{"formula": "NbW2Mo5", "sg": "I4/mmm", "case": "neutral Mo vacancy (next to 2 Mo, 2 Nb and 4 W), 32-atom cell", "xc": "HSE06", "N(E) within ~0.4 eV of E_F [states/eV per atom]": 0.433}
{"formula": "orthorhombic Ba₁₂Sr₃P₂Te₁₃", "sg": "Fmm2", "case": "close pair", "xc": "r2SCAN", "remark": "doubtful: the cells may be in different spin or electronic states, so their differences needn't come from the stated change", "pair interaction energy (negative = attractive) [eV]": -0.237}
{"formula": "orthorhombic HfWO₄", "sg": "Cmmm", "case": "(100) facet, 6.8 Å film", "xc": "SevenNet-0 (machine-learned potential)", "surface energy σ [J m-2]": 1.0}
{"formula": "monoclinic La₄B₂N₅", "sg": "C2/m", "xc": "PBEsol", "formation energy per atom [eV atom⁻¹]": -1.5}
{"formula": "tetragonal ordered In₀.₅Ga₀.₅Te", "sg": "I4/mcm", "case": "(101) facet, 5.2 Å film", "xc": "HSE06", "remark": "doubtful: it includes the strain energy of another functional's geometry", "surface energy σ [J m-2]": 0.1}
{"formula": "monoclinic Sr₄PBr₅", "sg": "C2/m", "xc": "HSE06", "average distance between Sr and its 6 nearest neighbours [Å]": 3.112}
{"formula": "triclinic Pb₃Te₂Br₂", "sg": "P-1", "xc": "optPBE-vdW", "electron effective mass [m_0]": 0.24}
{"formula": "Ga2AlP2Sb", "sg": "Cm", "case": "(010) surface, 6.0 Å film", "xc": "TASK", "IP [eV]": 5.4}
{"formula": "monoclinic BiAs₃Se₆", "sg": "P2₁/m", "case": "(010) facet, 5.7 Å film", "xc": "HISS+SOC", "IP [eV]": 5.8}
{"formula": "HfSn2Se6", "sg": "R-3", "case": "sheet, 2 layers", "xc": "HSE06+D3", "electron affinity (EA) [eV]": 5.6}
{"formula": "Ni2GeS4", "sg": "Fd-3m", "xc": "PET-OMat-S (machine-learned potential)", "volume per atom [Å^3/atom]": 17}
{"formula": "CoNi2Zn", "sg": "I4/mmm", "case": "(100) surface, 5.3 Å film", "xc": "r2SCAN", "WF [eV]": 4.7}
{"formula": "tetragonal Pt₉Sn₂Bi", "sg": "P4/mmm", "case": "neutral tin on the platinum site (Sn_{Pt}) (site 3 of 4), 24-atom cell", "xc": "optPBE-vdW", "N(E) within ~0.4 eV of E_F [states/eV per atom]": 0.624}
{"formula": "monoclinic SrY₂Ni₄Ga₂", "sg": "C2/m", "xc": "LDA", "N(E) within ~0.2 eV of E_F [states/eV per atom]": 0.625}
{"formula": "tetragonal Pd₂CuSn", "sg": "P4/mmm", "case": "neutral tin on the copper site (Sn_{Cu}), 32-atom cell, from the pure elements", "xc": "HSE06", "remark": "doubtful: it includes the strain energy of another functional's geometry", "formation enthalpy [eV]": 0.8}
{"formula": "tetragonal ordered Ba₀.₀₆₂₅Sr₀.₉₃₇₅", "sg": "P4/mmm", "xc": "optB88-vdW", "N(E) within ~0.4 eV of E_F [states/eV per atom]": 1.432}
{"formula": "cubic TiOsRuSi", "sg": "F-43m", "xc": "LDA", "bulk elastic modulus [GPa]": 295}
{"formula": "Sc2BiSbO8", "sg": "Cmmm", "case": "(010) surface, 6.9 Å film", "xc": "r2SCAN", "IP [eV]": 7.8}
{"formula": "Nb2Fe", "sg": "I4/mmm", "case": "(100) surface, 6.2 Å film", "xc": "N12", "N(E) within ~0.2 eV of E_F [states/eV per atom]": 1.462, "near-E_F spin polarization [%]": -10.44, "maximum local spin moment [μ_B]": 1.938}
{"formula": "monoclinic La₂PtGa", "sg": "P2₁/m", "case": "(010) facet, 13.0 Å film", "xc": "r2SCAN", "surface energy σ [J m-2]": 1.0}
{"formula": "SnSi7Ge8", "sg": "P3m1", "xc": "HSE06", "formation energy per atom [eV atom⁻¹]": 0.1}
{"formula": "ZnO", "sg": "F-43m", "case": "Ge substituting for Zn, 1 in 16", "xc": "HSE06", "remark": "doubtful: it includes the strain energy of another functional's geometry", "substitution energy E_sub [eV]": 2.2}
{"formula": "tetragonal Fe₃Pt₂Ni", "sg": "P4/mmm", "case": "(110) facet, 3.7 Å film", "xc": "PBEsol+DMFT", "maximum long-time d-shell magnetic moment in the paramagnetic phase [μ_B]": 2.846, "maximum instantaneous local moment of a d shell [μ_B]": 2.983}
{"formula": "Pb2ZnO2Cl2", "sg": "C2/m", "xc": "r²SCAN+rVV10", "volume per atom [Å^3/atom]": 20}
{"formula": "tetragonal TaMoN", "sg": "P4/nmm", "xc": "rev-vdW-DF2", "N(E) within ~0.4 eV of E_F [states/eV per atom]": 0.281}
{"formula": "trigonal Ti₂Ta₂AlC₃", "sg": "P3m1", "xc": "PBEsol", "C33 [GPa]": 365.2, "C44 [GPa]": 167.9, "Poisson's ratio (Hill)": 0.202}
{"formula": "HfTiO", "sg": "P2/m", "xc": "r2SCAN", "volume per atom [Å^3/atom]": 14}
{"formula": "Heusler ScCu₂Ga", "sg": "Fm-3m", "xc": "r²SCAN+SOC", "N(E) within ~0.2 eV of E_F [states/eV per atom]": 0.318, "avg. Fermi velocity v_F [10⁵ m/s]": 6.446}
{"formula": "tetragonal Y₂ZnAl", "sg": "P4/mmm", "case": "(110) facet, 5.0 Å film", "xc": "WC", "remark": "doubtful: it includes the strain energy of another functional's geometry", "surface energy σ [J m-2]": 1.4}
{"formula": "tetragonal TaWIr₆", "sg": "P4/mmm", "case": "neutral tantalum on the iridium site (Ta_{Ir}) (site 1 of 2), 32-atom cell, from the pure elements", "xc": "PBEsol", "formation enthalpy [eV]": 0.3}
{"formula": "Ag2SnS2Te", "sg": "Cmc21", "xc": "PBEsol", "min. optical phonon freq. at Γ (imag. as negative) [cm^-1]": 21.66}
{"formula": "V2MoGe6", "sg": "C222", "case": "(001) surface, 13.2 Å film", "xc": "PBEsol", "nearest-neighbor distance averaged over all atoms [Å]": 2.541, "film thickness measured between the outermost atomic centers [Å]": 11.31, "shortest interatomic distance [Å]": 2.471}